GGA-PBEsol gives AgY2Ge2 [P4/mbm] (+2% biaxial strain in the (100) plane, other dimensions held) a strain energy E_s of 10.03 meV/atom and a mean in-plane stress σ_∥ (positive = tensile) of 3.581 GPa.
r²SCAN predicts that Ta3VO10 [Amm2] has a formation energy of -2.82 eV atom⁻¹.
EAM (force field) predicts that CoCuNi [P3m1] has a G_VRH of 70.40 GPa, a Young's modulus E in the Hill approximation of 183.4 GPa, a second-order elastic constant C11 of 276.4 GPa, a second-order elastic constant C12 of 108.8 GPa, a second-order elastic constant C13 of 82.98 GPa and a second-order elastic constant C33 of 291.6 GPa.
PET-OMat-S (machine-learned potential) predicts that PbCd2SSe2 [Imm2] has a volume per atom of 31.9 Å³ per atom.